DFT results

Crystal; Case; Theory; Remark; Share of the named motion in the band [%]
(101) surface of α-cristobalite SiO2 with 4.9 Q³ silanols/nm²; band of the torsion of OH bonded to Sn (one mode per cell) at the reacting site before the step Sn-O-H* + HfCl4 → Sn-O-HfCl3* + HCl (earlier: SnCl4 binds at O-H and loses Cl as HCl, then H2O replaces the grafted group's Cl with OH, releasing HCl (three times)), slab model with a cell area of 1.6 nm²; r²SCAN+rVV10; less sure, as it couples to atoms that were held; 74